- gas-phase dissociation Mo(NMe2)3⁺ → Mo(NMe2)2 + NMe2⁺ (rearranged): ωB97M-V//ωB97X-D3(BJ) (remark: not checked against measurements; a ground state's spin is unsure) dissociation energy at 0 K 3.14 eV
- amorphous mixed oxide of indium, gallium and zinc in the atomic proportions 3:1:1, Ga atom (with a share of the trapped electrons; neighbours O at 1.82, 1.87 and 1.94 Å; nearest metal In at 2.59 Å; 2.11 Å from the defect) at an O vacancy holding one H (charge -1; as H on metal; the missing O was bonded to 2 In, 1 Ga and 1 Zn; nearest metals Zn at 2.0 Å, Ga at 2.1 Å, In at 2.3 Å, In at 2.5 Å and In at 3.2 Å): LAK ΔSCF on r2SCAN geometries (remark: not checked against measurements; a learned potential made the glass; it may ionize in a larger cell; metals trap two of the electrons, and in HSE06 such forms are almost never as stable as charge +1; without the cell's charged background, about 0.2 eV higher per unit of positive charge) core-level Ga 2p binding-energy shift (relative to its element's mean in the defect-free film) -0.98 eV
- HfZrO4 (Pc), Mg on Hf's site next to Ta on Hf's site, polar orthorhombic phase, Hf and Zr in alternate (001) planes, charge -2, spin 1/2, about C1 symmetry, nucleus: Mg with 6 O at 2.07 to 2.30 Å, part of the defect, 3.59 Å from the atom with the most spin: HSE (remark: the sign means little, as η is near 1) quadrupole coupling eQVzz/h of ²⁵Mg -5.08 MHz, field-gradient asymmetry η 0.98
- ditantalum nitride (#162), zirconium diffusing by the vacancy mechanism, substitutional on the Ta site, paired with V_Ta: RPBE on r2SCAN geometries (remark: not checked against measurements) solute-vacancy binding energy (positive if they attract) 0.04 eV
- (001)-oriented polar orthorhombic Hf₀.₅Zr₀.₅O₂ (space group Pca2_1) between short-circuited (110)-oriented tungsten electrodes, 8 cation planes thick, ordered alloy, bcc W strained to fit the film, abrupt single-domain model, polarization counted from cubic fluorite, with Nb in place of all the outermost cations and 1/2 O added for each outermost cation at its top interface, at the top electrode: LDA on r2SCAN+rVV10 geometries (remark: the same calculation in r2SCAN+rVV10 missed its lab check; includes any change in the interface's bonding) change in the electron barrier on polarization switching (pointing away from the electrode minus toward it) 0.09 eV
- amorphous SiO₂ with free surface OH in reconstructed form, with HF added at 5.5 per nm², recoil ejection of SiF2(OH) from the surface, SiF₂(OH) with 1 Si-O bond to the surface given 14.24 eV of translational energy straight out along the normal, its Si starting 1.40 Å under the highest atom, single run in a 1.45 nm² cell at 0 K: r2SCAN molecular dynamics (remark: a learned potential made the glass) gain in potential energy (at 10.3 fs) 1.64 eV, gain in potential energy (at 19.3 fs) 3.28 eV, gain in potential energy (at 31.3 fs) 5.58 eV, gain in potential energy (at 44.8 fs) 7.79 eV, gain in potential energy (at 62.8 fs) 9.33 eV, gain in potential energy (at 91.3 fs) 10.55 eV
- bare tetragonal SrTiO3(001), SrO-ended, ordered monolayer of the carboxylic acid C13H26O2 (R-COOH → RCOO* + H*, R = dodecyl, H* on a surface anion): optB88-vdW on rev-vdW-DF2 geometries (remark: this kind of calculation missed its lab check; at one density or more, includes a rearrangement of the surface) packing density with the lowest energy per molecule (out of 3.3 and 4.95) 3.30 molecules/nm²
- bare Mo(110), C atom (bonded to 3 H and N; one of 6 alike) of intact adsorbed Al(NMe2)3, coverage 0.89 per nm²: PBEsol ΔSCF on r2SCAN+rVV10 geometries (remark: its lab check passed, but had no case like this) core-level C 1s binding energy (from the Fermi level, calibrated to one measured line) 285.56 eV
- the reaction CH3CHCHN(CH3)CH3* → N(CH3)2* + CH3CHCH* on Ni/Si-terminated NiSi(010) (axes b < a < c): RPBE//rev-vdW-DF2 activation barrier from the adsorbed reactant 0.76 eV, energy of the transition state relative to the gas-phase reactant 0.34 eV
- reactant complex of the gas-phase oxidative addition Rh(MeCp) + CH3CH2I → Rh(C2H5)(MeCp)I, spin multiplicity 3: PBE0-D3(BJ)//ωB97X-D3(BJ) (remark: not checked against measurements) enthalpy at 298 K relative to the separated reactants -101.9 kJ/mol
- platinum (#225), [100] tensile deformation with full transverse and shear relaxation: RPBE (remark: the same calculation in r2SCAN missed its lab check; sensitive to the electronic smearing; in r2SCAN an instability sets in before the peak) ideal tensile strength (first peak of the true stress) 25.0 GPa
- Si dangling bond (three C back bonds) near the interface of SiO₂ with the polar faces of 4H-SiC, 0.8 Å into the 4H-SiC from interface 1, the Si face, (0001), of 4H-SiC against SiO2, total charge 0, reaction: Si• + H2S → Si-SH + H: RPBE + transition-state theory with a kT/h prefactor (remark: one path at one site in one model; more than one step, with one saddle converged; not checked against measurements) log10 of the zero-point-corrected forward rate per second (at 125 °C) -6.2, log10 of the zero-point-corrected forward rate per second (at 400 °C) 1.8
- H₃PO₄-assisted hydrolysis of the Si–N bond in the silicon nitride cluster model Si(NH₂)₃-NH₂ in aqueous solution, 1 M etchant, 3 more waters treated explicitly, associative channel: ωB97M-V/C-PCM//B3LYP-D4 (remark: this method missed its lab check; the change with temperature is unreliable; ωB97M-V's Si-N barriers are far below those from measured etch rates) log10 of the Eyring rate per bond in s⁻¹ (80 °C, 1 mol/L of etchant) 6.8, log10 of the Eyring rate per bond in s⁻¹ (160 °C, 1 mol/L of etchant) 7.2
- amorphous InGaZnO4 of low density (5.24 g/cm³), O atom (bonded to 2 In and 1 Zn; 3.50 Å from the defect) at interstitial H (charge +1; as a hydroxyl; nearest metals Zn at 2.4 Å, Zn at 2.4 Å, Zn at 2.7 Å, In at 2.8 Å and Ga at 2.9 Å): HSE06 on r2SCAN geometries (remark: such values missed their lab check; a learned potential made the glass; includes a lasting rearrangement of the glass) quadrupole coupling C_Q of ¹⁷O 6.54 MHz
- amorphous mixed oxide of indium, gallium and zinc in the atomic proportions 1:2:1, hydroxyl's O at interstitial H (charge -1; with two electrons trapped on metals): LAK on r2SCAN geometries (remark: such values missed their lab check; a learned potential made the glass; some sites may ionize in a larger cell; most sites include a lasting rearrangement of the glass; most sites are probably less stable than at charge +1) size of the quadrupole coupling C_Q of ¹⁷O (mean over 33 sites) 5.99 MHz, size of the quadrupole coupling C_Q of ¹⁷O (lowest of 33 sites) 3.64 MHz, size of the quadrupole coupling C_Q of ¹⁷O (highest of 33 sites) 7.87 MHz, scatter (1σ) of the size of the quadrupole coupling C_Q of ¹⁷O (over 33 sites) 1.06 MHz, size of the quadrupole coupling C_Q of ¹⁷O (mean over the 4 sites where it's bonded to 2 Ga) 7.06 MHz, size of the quadrupole coupling C_Q of ¹⁷O (mean over the 5 sites where it's bonded to 1 Ga and 1 Zn) 6.60 MHz
- densified a-SiO₂ with one extra Ni atom, +1 charge state, average over supercells: r²SCAN (remark: the glass is a bond-switching model) Bader charge of Ni (at the transition state of migration) 0.77 e, net spin moment (at the transition state of migration) 1 μB, distance from Ni to its nearest atom (at the transition state of migration) 2.01 Å, strain energy of the glass (at the transition state of migration) 0.66 eV
- amorphous mixed oxide of indium, gallium and zinc in the atomic proportions 5:1:3, O atom (neighbours Ga at 1.89 Å (which has 4 O), Zn at 1.92 Å (4 O), Zn at 2.04 Å (4 O); 3.27 Å from the defect) at interstitial H (charge -1; as H on metal; nearest metals In at 1.8 Å, In at 1.9 Å, Zn at 2.7 Å, Zn at 3.4 Å and In at 3.4 Å): r²SCAN (remark: not checked against measurements; a learned potential made the glass; usually not the lowest form at this charge; includes a lasting rearrangement of the glass; without the cell's charged background, about 0.2 eV higher per unit of positive charge; with the core hole its sign may differ) initial-state O 1s binding-energy shift (relative to its element's mean in the defect-free film) 0.10 eV, initial-state O 1s binding-energy shift (relative to the same atom without the defect) -0.36 eV
- gaseous Al(SH)3, name: tris(sulfanyl)aluminium: G0W0@ωB97X-D3(BJ)//ωB97X-D3(BJ) (remark: not checked against measurements) binding energy of occupied level 2 (counted from the highest, with levels of like energy grouped) 11.1 eV, binding energy of occupied level 3 (counted from the highest, with levels of like energy grouped) 11.4 eV, binding energy of occupied level 4 (counted from the highest, with levels of like energy grouped) 13.0 eV, binding energy of occupied level 5 (counted from the highest, with levels of like energy grouped) 14.7 eV, binding energy of occupied level 6 (counted from the highest, with levels of like energy grouped) 15.0 eV, binding energy of occupied level 7 (counted from the highest, with levels of like energy grouped) 22.5 eV
- La-for-Ti substitution in amorphous TiSi, averaged over the different sites: PBEsol on r2SCAN geometries (remark: not checked against measurements; a learned potential made the glass; only 2 sites gave a value; sites were chosen for an easy hop of the host's atom) barrier to hop into a neighbouring Ti vacancy 0.64 eV
- otherwise H-terminated Si(110), band of the bend of SiH bonded to three Si (4 modes per cell) beside the reacting site before the step PH3(g) → PH2* + H* (at two bonded surface atoms (bare Ge and bare Ge)), simulation cell of 1.3 nm²: r2SCAN+rVV10 harmonic wavenumber (intensity-weighted mean) 626 cm-1, harmonic wavenumber with D in place of H 468 cm-1
- hexafluoroacetylacetone (enol) adsorbed on GaN(0001), with OH on three in four of the top Ga atoms and H2O on the rest, molecular adsorption, coverage 0.95 nm⁻²: r2SCAN+rVV10 (remark: the slab has an unscreened polarization field; the surface is metastable, as it has a lower form; at best metastable, as a reacted form is lower in r2SCAN+rVV10) deformation energy of the surface 0.25 eV, deformation energy of the adsorbate 0.71 eV, interaction energy of the deformed adsorbate and surface -1.75 eV, nonlocal dispersion term of the adsorption energy -0.45 eV
- non-crystalline In-Ga oxide of metal composition In:Ga = 3:1, In atom (bonded to 5 O and 1 H; to 6 O without the defect; 1.95 Å from the defect) at an O vacancy holding two H (charge 0; as two H on metals; the missing O was bonded to 3 In and 1 Ga; nearest metals Ga at 2.1 Å, In at 2.2 Å, In at 2.2 Å, In at 2.3 Å and In at 3.6 Å): r²SCAN (remark: not checked against measurements; a learned potential made the glass; with the core hole its sign may differ) initial-state In 1s binding-energy shift (relative to its element's mean in the defect-free film) -0.10 eV, initial-state In 1s binding-energy shift (relative to the same atom without the defect) -0.06 eV
- hydroxylated hexagonal La2O3(0001), with 10.0 OH per nm², band of the bend of OH bonded to two La (mixed with the bend of OH bonded to three La; the 3rd highest in wavenumber of 3 such; one mode per cell) at the reacting site before the step O-H* + HfCl4 → O-HfCl3* + HCl, 1.2 nm² cell: rev-vdW-DF2 (remark: such values missed their lab check in r2SCAN+rVV10; one of several forms of this termination) harmonic wavenumber 461 cm-1
- a-In-W-Zn-O (In:W:Zn = 3:1:2) containing an H_i defect, structure 4, 155 atoms per cell, E_F = E_C, μ = ½E(H₂): HSE06 (relaxed in HSE06) (remark: a learned potential made the glass; not checked against measurements; includes a lasting rearrangement of the glass) formation energy at the most stable site (charge -1, as a hydroxyl beside two trapped electrons) -0.85 eV